Calculated properties

Q: What does r²SCAN give for FeAgF₄ [Cmcm, #63]?
A: The magnetisation μ0M in r2SCAN is 0.00 T.